Computed values

*N$_2$H$_4$ → *NH$_2$NH + *H on Mo(110) predosed with chlorine to 8.9 atoms nm⁻² (A = 1.12 nm²) was studied in harmonic transition-state theory on rev-vdW-DF2 (remark: this method missed its lab check on clean surfaces' barriers; the barrier may be too high, as the path starts above the reactants' lowest state; the layer rearranges into a higher form than its reference, and a lower one may exist), where its log10 of the reaction probability per collision from the gas (300 °C, if the layer doesn't block it) equals -9.0.